According to BSE on r2SCAN, orthorhombic NbVO$_5$ (space group Pnma) has a linear dichroism of the O K edge of 1.41 Mb and a depth of the O K edge's first peak under the conduction band by the Bethe-Salpeter equation of 1.1 eV.